{"formula": "ordered Ga0.875Al0.125P", "sg": "F-43m, no. 216", "xc": "r²SCAN", "average on-site harmonic force constant for gallium [N/m]": 171, "average on-site harmonic force constant for aluminum [N/m]": 188, "average on-site harmonic force constant for phosphorus [N/m]": 204}
{"formula": "Nb14S5", "sg": "Pnma", "xc": "r²SCAN", "average on-site harmonic force constant for niobium [N/m]": 187, "average on-site harmonic force constant for sulfur [N/m]": 195}
{"formula": "Ba5AuI5", "sg": "C2/m", "xc": "r²SCAN+rVV10", "average on-site harmonic force constant for barium [N/m]": 49, "average on-site harmonic force constant for gold [N/m]": 50, "average on-site harmonic force constant for iodine [N/m]": 35}
{"formula": "Ti2In2N", "sg": "R-3m, no. 166", "xc": "r²SCAN", "average on-site harmonic force constant for titanium [N/m]": 191, "average on-site harmonic force constant for indium [N/m]": 94, "average on-site harmonic force constant for nitrogen [N/m]": 215}
{"formula": "InSbSe", "sg": "Cm, no. 8", "xc": "r²SCAN+rVV10", "average on-site harmonic force constant for indium [N/m]": 126, "average on-site harmonic force constant for antimony [N/m]": 111, "average on-site harmonic force constant for selenium [N/m]": 109}
{"formula": "K2Mn3S4", "sg": "P2/c, no. 13", "xc": "r²SCAN", "average on-site harmonic force constant for potassium [N/m]": 22, "average on-site harmonic force constant for manganese [N/m]": 125, "average on-site harmonic force constant for sulfur [N/m]": 108}
{"formula": "LiErSe2", "sg": "R-3m", "xc": "r²SCAN", "average on-site harmonic force constant for lithium [N/m]": 14, "average on-site harmonic force constant for erbium [N/m]": 128, "average on-site harmonic force constant for selenium [N/m]": 95}
{"formula": "HfPd5Si", "sg": "P4/mmm, no. 123", "xc": "r²SCAN", "average on-site harmonic force constant for hafnium [N/m]": 148, "average on-site harmonic force constant for palladium [N/m]": 161, "average on-site harmonic force constant for silicon [N/m]": 163}
{"formula": "KDy2Cl7", "sg": "P21/c, no. 14", "xc": "r²SCAN+rVV10", "average on-site harmonic force constant for potassium [N/m]": 22, "average on-site harmonic force constant for dysprosium [N/m]": 166, "average on-site harmonic force constant for chlorine [N/m]": 74}
{"formula": "Ba3YRu2O9", "sg": "P63/mmc", "xc": "r²SCAN", "average on-site harmonic force constant for barium [N/m]": 77, "average on-site harmonic force constant for yttrium [N/m]": 259, "average on-site harmonic force constant for ruthenium [N/m]": 562, "average on-site harmonic force constant for oxygen [N/m]": 169}
{"formula": "GaAlSe3", "sg": "Cc", "xc": "r²SCAN+rVV10", "average on-site harmonic force constant for gallium [N/m]": 157, "average on-site harmonic force constant for aluminum [N/m]": 173, "average on-site harmonic force constant for selenium [N/m]": 136}
{"formula": "Cs2NaMn(CN)6", "sg": "P21/c, no. 14", "xc": "r²SCAN", "average on-site harmonic force constant for cesium [N/m]": 19, "average on-site harmonic force constant for sodium [N/m]": 48, "average on-site harmonic force constant for manganese [N/m]": 438, "average on-site harmonic force constant for carbon [N/m]": 687, "average on-site harmonic force constant for nitrogen [N/m]": 613}
{"formula": "Sr2SnSbAs", "sg": "P21/m, no. 11", "xc": "r²SCAN+rVV10", "average on-site harmonic force constant for strontium [N/m]": 64, "average on-site harmonic force constant for tin [N/m]": 103, "average on-site harmonic force constant for antimony [N/m]": 81, "average on-site harmonic force constant for arsenic [N/m]": 99}
{"formula": "LiGdP4O12", "sg": "C2/c, no. 15", "xc": "r²SCAN", "average on-site harmonic force constant for lithium [N/m]": 69, "average on-site harmonic force constant for gadolinium [N/m]": 207, "average on-site harmonic force constant for phosphorus [N/m]": 1041, "average on-site harmonic force constant for oxygen [N/m]": 393}
{"formula": "BaTm2ZnO5", "sg": "Pnma", "xc": "r²SCAN", "average on-site harmonic force constant for barium [N/m]": 105, "average on-site harmonic force constant for thulium [N/m]": 249, "average on-site harmonic force constant for zinc [N/m]": 187, "average on-site harmonic force constant for oxygen [N/m]": 156}
{"formula": "orthorhombic KSCN", "xc": "r²SCAN", "average on-site harmonic force constant for potassium [N/m]": 27, "average on-site harmonic force constant for carbon [N/m]": 744, "average on-site harmonic force constant for nitrogen [N/m]": 561, "average on-site harmonic force constant for sulfur [N/m]": 219}